Computed values

Compound  Symmetry  Case  Method  Result
NaBBr4  Cmcm  -  PBE+D3(BJ)  lattice parameter along the a axis 9.363 angstrom; lattice parameter b 7.571 angstrom; cell parameter along the c axis 9.592 angstrom; mass density 3.452 g/cm³; nearest-neighbor distance averaged over all atoms 2.194 angstrom
trigonal TiSn3S5Se3  P3m1, no. 156  +1.2% uniaxial strain along [1-100]  PBE+D3(BJ)  lattice parameter along the a axis 3.687 angstrom; cell parameter along the c axis 23.38 angstrom; mass density 4.869 g/cm³; distance from tin to the closest atom in its first coordination shell 2.576 angstrom; distance from tin to the furthest atom in its first coordination sphere 2.688 angstrom; mean transverse strain ε_trans -0.310 %